Computed values

| Crystal | Space group | Case | Method | Remark | Result |
|---|---|---|---|---|---|
| TiSi | Pnma | dissolved V, rich limits set by the pure elements or spontaneous vacancies, ignoring other compounds | RPBE on r2SCAN geometries | not checked against measurements | equilibrium activation energy of diffusion as an interstitial, from its most stable site (Ti-rich) 4.04 eV; equilibrium activation energy of diffusion as an interstitial, from its most stable site (Si-rich) 5.51 eV |
| Mo2C | Pbcn | dissolved Cr, rich limits set by the pure elements or spontaneous vacancies, ignoring other compounds | RPBE on r2SCAN geometries | not checked against measurements | equilibrium activation energy of diffusion as an interstitial, from its most stable site (Mo-rich) 4.72 eV; equilibrium activation energy of diffusion as an interstitial, from its most stable site (C-rich) 4.99 eV |
| ditantalum nitride (Ta2N) | P-31m | Cr in solid solution, Δμi ≤ 0 and vacancy E_f ≥ 0 as the only bounds on the rich limits, no limits from other compounds | RPBE on r2SCAN geometries | not checked against measurements | equilibrium activation energy of diffusion as an interstitial, from its most stable site (Ta-rich) 5.65 eV; equilibrium activation energy of diffusion as an interstitial, from its most stable site (N-rich) 6.83 eV |
| ditungsten carbide (W2C) | P-31m | Nb in solid solution, Δμi ≤ 0 and vacancy E_f ≥ 0 as the only bounds on the rich limits, no limits from other compounds | r2SCAN | not checked against measurements | equilibrium activation energy of diffusion as an interstitial, from its most stable site (W-rich) 8.11 eV; equilibrium activation energy of diffusion as an interstitial, from its most stable site (C-rich) 8.15 eV |
| hafnium carbide (HfC) | Fm-3m | Ga in solid solution, Δμi ≤ 0 and vacancy E_f ≥ 0 as the only bounds on the rich limits, no limits from other compounds | r2SCAN | not checked against measurements | equilibrium activation energy of diffusion as an interstitial, from its most stable site (Hf-rich) 6.19 eV; equilibrium activation energy of diffusion as an interstitial, from its most stable site (C-rich) 5.11 eV |
| Ta4N5 | I4/m | Hf in solid solution, Δμi ≤ 0 and vacancy E_f ≥ 0 as the only bounds on the rich limits, no limits from other compounds | PBEsol on r2SCAN geometries | not checked against measurements | equilibrium activation energy of diffusion as an interstitial, from its most stable site (Ta-rich) 6.01 eV; equilibrium activation energy of diffusion as an interstitial, from its most stable site (N-rich) 8.84 eV |